Neutral C at an interstitial site in CaScSe$_2$ in P4/nmm (32 atoms per supercell) was studied in WC, where its electronic DOS in a window of about ±0.4 eV centered on the Fermi energy equals 0.322 states/eV per atom.

Ba$_2$Au$_5$Ga in I4mm was studied in HSE12, where its calculated electronic band gap equals 0.00 eV.

Mo$_2$VS$_3$Se$_3$ in Cm was studied in rev-vdW-DF2, where its E$_{form}$ equals -0.85 eV/atom.

Within WC, Si replacing As (site 2 of 3) in Ga$_2$AlAs$_3$ in C2 (1 in every 24 substituted) (remark: doubtful: it includes the strain energy of another functional's geometry) is found to have a ΔE$_{sub}$ of 1.48 eV.

Y4Si3GeO14 in P21 was studied in PBEsol, where its direction-averaged optical dielectric constant equals 3.567 and its directionally averaged long-wavelength refractive index equals 1.889.

Within PBEsol, Si replacing Hg in stannite Cu$_2$HgGeS$_4$ in I-42m (1 in every 4 substituted) (remark: doubtful: the moment doesn't fit the electron count, so bands are partly filled on this k-mesh) is found to have a calculated E$_{LUMO}$ − E$_{HOMO}$ of 0.000 eV.

Within r2SCAN+D4, a neutral vacancy on the S sublattice (site 3 of 3) in Zn$_6$S$_5$Se in C2 (36-atom host supercell, chemical potentials taken from the elemental phases) is found to have a formation enthalpy of 4.17 eV.

The (0 1 0) surface of CaMn$_2$Bi$_2$ in P2$_1$/m (film thickness 4.0 Å) was studied in PBEsol+SOC (remark: not the ground state), where its electronic DOS in a window of about ±0.2 eV centered on the Fermi energy equals 0.988 states/eV per atom, its largest on-site spin moment equals 3.760 μ_B and its maximum absolute site-resolved orbital moment m$_{orb}$ equals 0.066 μ_B.

The (0 0 1) surface of Ag$_2$ZnF$_5$ in Cmcm (film thickness 10.6 Å) was studied in MS-B86bl, where its electron work function equals 6.66 eV.

The (1 1 0) surface of Sc$_2$IrAg in Fm-3m (film thickness 9.3 Å) was studied in HSE12s+SOC (remark: doubtful: it includes the strain energy of another functional's geometry), where its surface energy equals 1.40 J m⁻².

Within HSE06, Sb replacing Bi (3-fold site) in Bi$_2$AsS$_2$ in C2/m (5% Sb doping) is found to have a unit-cell edge length a of 10.95 Å, a b lattice parameter of 4.053 Å, a unit-cell parameter c of 12.85 Å, an average bond length at the dopant site (3 nearest neighbors) of 2.615 Å and a volume change per atom of -0.242 %.

Within r2SCAN, Cu substituting for Cd (next to 3 S and 1 Se) in MgCd3S3Se in P1 (1 in 12) is found to have a net spin magnetic moment per cell of 1 μ_B and a largest on-site spin moment of 0.406 μ_B.